formula & symmetry & case & theory & remark & result & measured \\
\hline
amorphous In-Ga-Zn-O (In:Ga:Zn = 2:1:1) & - & Zn atom (neighbours O at 1.92, 1.93 and 1.96 Å; H at 1.64 Å; nearest metal Ga at 2.99 Å; 1.64 Å from the defect) at interstitial H (charge -1; as H on metal; nearest metals Zn at 1.6 Å, In at 1.8 Å, In at 3.2 Å, In at 3.4 Å and Ga at 3.5 Å) & DFT-r2SCAN & not checked against measurements; a learned potential made the glass; usually not the lowest form at this charge; includes a lasting rearrangement of the glass; without the cell's charged background, about 0.2 eV higher per unit of positive charge; with the core hole its sign may differ & initial-state Zn 1s core-level binding energy shift relative to the Zn average in the defect-free film 0.15 eV; initial-state Zn 1s core-level shift (CLS) from the same atom's binding energy in the pristine structure 0.26 eV & - \\
perovskite SrTiO3 with 4 Ba for Sr in 8 formula units & - & one quasi-random cell, (001) film at -1% biaxial strain, space group P42mc & HSE06 on r2SCAN+rVV10 geometries & not checked against measurements; for one orientation of the dopants & theoretical band gap Eg 3.38 eV & - \\
Ni(O₂CH)(g) + e⁻ → Ni(g) + O₂CH⁻(g) & - & - & r2SCAN-D4//ωB97X-D3(BJ) & not checked against measurements; an electronic state is unsure & thermochemical threshold at 0 K 0.62 eV & - \\
hydroxyl-covered (0001) face of alpha-Al₂O₃ bearing 15.3 bridged OH groups per square nanometre & - & C atom (in C4H10Al; bonded to 2 H, C and Al; one of 2 alike) of the adsorbed product of the step O-H* + AlEt3 → O-AlEt2* + C2H6, surface concentration Γ = 0.73 nm⁻² & r2SCAN+rVV10 & the product may have lower forms & bond length d(C-H) 1.10 Å; C-C bond distance 1.54 Å; bond length d(C-Al) 2.00 Å; Δz above the uppermost heavy atom of the adsorbate-free surface 2.7 Å & - \\
ZnO(0001) (wurtzite, hydroxylated, 5.6 bridging OH/nm²) & - & C atom (in C2H5Zn; bonded to 3 H and C) of the adsorbed product of the step O-H* + ZnEt2 → O-ZnEt* + C2H6, surface concentration Γ = 0.92 nm⁻² & HSE06 ΔSCF on r2SCAN+rVV10 geometries & not checked against measurements; the slab has an unscreened polarization field; the product may have lower forms & core-level C 1s binding-energy shift (relative to C bonded to 3 H and C in gaseous ZnEt2) -2.10 eV & - \\
α-quartz silicon dioxide & - & Oᵢ–Oᵢ pair, most favourable atomic arrangement for each defect charge & HSEsol & not checked against measurements & relaxation volume for q = -2, EF at the VBM 37.7 Å^3; relaxation volume (charge state -2, electron reservoir at the CBM) 4.4 Å^3; linear strain dependence of the formation energy under in-plane biaxial tension on (001), defect charge -2, Fermi level pinned at the valence band edge -151 meV/%; rate of change of the formation energy with uniaxial-stress tensile strain along [100], q = -2, Fermi energy at the valence band edge, lowest value over orientations -102 meV/%; formation energy change per unit tensile strain under [100] uniaxial stress, highest value over orientations, q = -2, EF at the valence band maximum -39 meV/% & - \\
step NH₃* + Cl* → NH₂* + HCl* on Mo(110) with a preadsorbed Cl coverage of 5.3 nm⁻² & - & surface cell area 1.12 nm² & rev-vdW-DF2 & not checked against measurements; the layer rearranges into a higher form than its reference, and a lower one may exist; an adsorbed state may be short-lived & reaction energy relative to isolated adsorbed species, without coadsorbate interactions 1.33 eV & - \\
otherwise H-covered Ge(110) & - & reaction GaCl3(g) → GaCl2* + Cl* (dissociative adsorption) at two bonded surface atoms (bare Ge and bare Ge), 1.36 nm² cell & HSE06-D3(BJ)//r2SCAN+rVV10 & not checked against measurements & reaction energy relative to the separated reactants -2.27 eV & - \\
TiI₄/hydroxylated anatase TiO₂(001), terminal OH density 4.7 nm⁻² & - & 0.78 intact molecules per nm² & HSE06-D3//r2SCAN+rVV10 & not checked against measurements; the real surface's reconstruction is left out & Ead (negative values indicate attraction to the surface) -1.35 eV & - \\
diamond cubic Si & Fd-3m & Te on Si's site & r2SCAN with HSE06 band edges & - & (+1/+2) charge transition level above the VBM 0.64 eV; (+1/+2) charge transition level below the CBM 0.50 eV; (0/+1) charge transition level above the VBM 0.94 eV; (0/+1) charge transition level below the CBM 0.20 eV & Si (Fd-3m): defect level above the valence band = 0.73 eV (for Te, double donor, Te+/Te2+ (A-center), optical threshold, approximate, photo-ESR), defect level below the conduction band = 198.8 meV (for Te, double donor, neutral centre (0/+), isolated, ground state 1s(A1)), defect level below the conduction band = 198.8 meV, or 0.1988 eV (for Te, donor, optical ionisation energy), defect level below the conduction band = 198.8 meV (for Te, neutral substitutional donor, ground state 1s(A1)) \\
wurtzite AlN & P63mc & P on Al's site, charge -3, spin 1/2, about C1 symmetry, nucleus: N with 4 Al at 1.85 to 1.94 Å, 3.07 Å from the atom with the most spin & DFT-HSE06 & this charge is never the stable one & a_iso(¹⁴N) 15.8 MHz; ¹⁴N dipolar HFCC A_dip (A∥ = A_iso + 2A_dip) 1.89 MHz; ¹⁴N quadrupole coupling constant e²qQ/h -0.26 MHz; η 0.31; integrated spin magnetization in the atom's Voronoi volume 0.043 electrons; s-orbital spin population in the atom's PAW sphere 0.005 electrons & - \\
amorphous In-Ga-Zn-O (In:Ga:Zn = 3:1:2) & - & In atom (bonded to 5 O at 2.11 to 2.31 Å), quenched sample no. 5, free of defects & DFT-r2SCAN & such values missed their lab check, which had only other elements; a learned potential made the glass & nuclear quadrupole interaction constant C_Q(¹¹⁵In) -155 MHz; quadrupole asymmetry parameter η 0.39 & - \\
ZrO₂:(Zn,Mo) in the polar Pca2₁ phase, on 3.12% and 3.12% of cation sites respectively & - & fully relaxed, single Zr₃₀ZnMoO₆₄ SQS & r2SCAN+rVV10 & - & mean Born dynamical charge of Zn 2.67 e; mean Born dynamical charge of Zr 5.39 e; mean Born dynamical charge of Mo 6.52 e; mean Born dynamical charge of O -2.67 e & - \\
polar Pca2₁ phase of Hf₀.₅Zr₀.₅O₂ with 3.12 cat.% Mg and compensating vacancies on 1.56% of O sites & - & (111) layer under equibiaxial strain of +2%, one Zr₁₆Hf₁₅MgO₆₃ special quasi-random cell, domain-wall-free switching with interchange of spacer and polar sublayers & DFT-PBEsol & not checked against measurements; another path to the same state is lower & switching barrier Eb 66.7 meV per formula unit & - \\
dissociative attachment process e + SnCl₃(OSiH₃) → Cl⁻ + SnCl₂(OSiH₃) in the gas phase & - & - & ωB97M-V//ωB97X-D3(BJ) & not checked against measurements & thermochemical threshold at 0 K 0.02 eV & - \\
an isolated pair of neutral Ni and Lu atoms & - & lowest electronic state found, classical scattering by the repulsive part of the potential, by centre-of-mass energy & scalar-relativistic CCSD(T) & not checked against measurements; less sure, as one determinant describes the pair poorly & σMT(E = 100 eV) 3.91 Å²; σMT(E = 300 eV) 2.58 Å² & - \\
free-standing (111) slab of monoclinic (P21/c) HfO₂ with 2 cation layers & - & surface oxygen replaced by fluorine (2 F per O), 4 O exchanged per side per 49 Å² & one-shot HSE06 on r2SCAN+rVV10 orbitals and geometries & not checked against measurements; it may have no barrier to the lower form; only metastable & surface energy (mean of both faces, relative to the crystal and free HF and H2O at 0 K) -0.63 J/m2; relative energy (references: monoclinic P21/c bulk, free HF and free H₂O, 0 K) -476.0 meV per cation; E_sub per substitution of 2 F for one O on the pristine slab, using HF and producing H₂O (negative when energetically favoured) -1.480 eV; ΔIP vs. bare film (bulk VBM reference, mean of both surfaces) 2.80 eV & - \\
acidic Ta–O hydrolysis (cluster: TaO(OH)₂-OTaO(OH)₂, model for: Ta₂O₅, etchant: aq. H₃O⁺) & - & with 4 extra water molecules treated explicitly, 1 mol L⁻¹ etchant, via hydrolysis & PBE0-D3(BJ)/SMD//B3LYP-D4 & this method missed its lab check; includes the metal's uptake of water; the metal may hold too few waters; forms with a further bridge, which can be much lower, were left out & ΔGRC relative to isolated reactants (T = 25 °C) -69.1 kJ mol⁻¹; Gibbs free energy of activation for Ta–O bond cleavage at 25 °C relative to the separated reactants -4.0 kJ mol⁻¹; ΔGPC relative to isolated reactants (T = 25 °C) -25.6 kJ mol⁻¹ & - \\
gas-phase dissociative ionization e⁻ + Ta(CH2Ph)Cl4 → TaCl4 + CH2Ph⁺ + 2 e⁻ & - & - & B2GP-PLYP-D3(BJ)//ωB97X-D3(BJ) & not checked against measurements & thermochemical threshold at 0 K 9.40 eV & - \\
single gas-phase pair of neutral Pd and Bi atoms & - & lowest-lying state found, central collision (b = 0), energy in the centre-of-mass frame & scalar-relativistic r2SCAN & not checked against measurements; lacks spin-orbit coupling, which matters here & minimum internuclear distance at a collision energy of 1 eV 2.015 Å; minimum internuclear distance at a collision energy of 3 eV 1.921 Å; minimum internuclear distance at a collision energy of 10 eV 1.750 Å; minimum internuclear distance at a collision energy of 30 eV 1.538 Å; minimum internuclear distance at a collision energy of 100 eV 1.273 Å & - \\
the gas-phase ion-pair formation e⁻ + AlF3 → AlF2⁺ + F⁻ + e⁻ & - & - & CCSD(T)//ωB97X-D3(BJ) & not checked against measurements & thermochemical threshold at 0 K 11.98 eV & - \\
bare rutile SnO2(110) & - & ordered monolayer of the phosphonic acid C18H39O3P (R-PO(OH)2 → RPO3H* + H*, R = octadecyl, H* on a surface anion), 2.33 molecules/nm², 1 per cell & rev-vdW-DF2 & this kind of calculation missed its lab check; sensitive to the slab's thickness; such tilts were far too large; protons moved, so the layer isn't quite the equation's product & polar angle of the tail axis measured from the substrate normal 66 deg & - \\
gas-phase reaction GeEt4 → GeHEt3 + C2H4 & - & - & CCSD(T)//PBE0-D3(BJ) & not checked against measurements & ΔH(298 K) of reaction 115.2 kJ mol⁻¹ & - \\
dissociative ionization of gaseous NbF₅(C₂H₄) to NbF₅⁺ + C₂H₄ + 2e⁻ by electron impact & - & - & PBE0-D3(BJ)//ωB97X-D3(BJ) & not checked against measurements & thermochemical threshold at 0 K 13.46 eV & - \\
amorphous In-Ga oxide (In:Ga = 1:1) & - & In atom (neighbours O at 2.15, 2.16, 2.19, 2.22 and 2.25 Å; nearest metal Ga at 3.20 Å; 4.97 Å from the defect) at an O vacancy (charge +1; the missing O was bonded to 2 In and 1 Ga; nearest metals In at 1.9 Å, In at 2.0 Å, Ga at 2.3 Å, Ga at 3.6 Å and Ga at 3.6 Å) & DFT-r2SCAN & not checked against measurements; a learned potential made the glass; this method's Ga and In couplings were 30 to 70% too small in two measured radicals; the isotropic part lacks core polarization; this form is never the stable one in HSE06 & ¹¹⁵In isotropic hyperfine coupling constant 96.0 MHz; smallest-magnitude eigenvalue of the In-115 hyperfine matrix 94.8 MHz; ¹¹⁵In HFCC (intermediate-magnitude principal component) 95.0 MHz; principal hyperfine parameter Aii of ¹¹⁵In (largest in magnitude) 98.2 MHz & - \\
β-ZrF₄ (100) facet & - & reaction Zr* + 4 F* + H(Me2amd)(g) → Zr vacancy + ZrF3(Me2amd)(g) + HF(g) (Me2amd = N,N'-dimethylacetamidinate) at a top Zr atom (originally bonded to 6 F), 1.54 nm² surface cell & HSE06-D3(BJ)//r2SCAN+rVV10 & r2SCAN+rVV10 missed its lab check on which materials etch & overall reaction energy per atom removed 3.33 eV & - \\
the gas-phase dissociative electron attachment e⁻ + GaCl2 → GaCl⁻ + Cl & - & - & B2GP-PLYP-D3(BJ)//ωB97X-D3(BJ) & not checked against measurements & thermochemical threshold at 0 K 1.84 eV & - \\
SiH₂* → SiH* + H* on the Si-terminated C54-TiSi₂(111) surface & - & - & RPBE//rev-vdW-DF2 & the surface itself rearranges & reaction barrier measured from the adsorbed reactant 0.54 eV & - \\
a 4-layer stack of WS2 in AbA BcB CbC AcA stacking & - & sites lettered from the bottom, anions in capitals & DFT (LDA) & not checked against measurements & cell parameter a (kept at the isolated-layer value) 3.131 Å; electrostatic potential of the top vacuum region relative to the bottom one 0.0 mV; out-of-plane 2D polarization (positive upward) 0.000 pC/m & - \\
SiClF₂(ads) → SiF₂(ads) + Cl(ads) on Si-terminated TaSi₂(101̄2) & - & - & optB88-vdW//rev-vdW-DF2 & the same calculation in rev-vdW-DF2 missed its lab check & reaction barrier measured from the adsorbed reactant 0.29 eV & - \\
CH₂CHC adsorbed on the Ru (101̄5) facet & - & - & optB88-vdW//rev-vdW-DF2 & the same calculation in rev-vdW-DF2 missed its lab check & formation energy w.r.t. CH₄(g) + H₂(g) 1.85 eV & - \\
single gas-phase pair of neutral He and Rb atoms & - & lowest-lying state found, central collision (b = 0), energy in the centre-of-mass frame & scalar-relativistic ωB97M-V & not checked against measurements & minimum internuclear distance at a collision energy of 1 eV 1.958 Å; minimum internuclear distance at a collision energy of 3 eV 1.641 Å; minimum internuclear distance at a collision energy of 10 eV 1.290 Å; minimum internuclear distance at a collision energy of 30 eV 0.952 Å; minimum internuclear distance at a collision energy of 100 eV 0.642 Å; minimum internuclear distance at a collision energy of 300 eV 0.4295 Å & - \\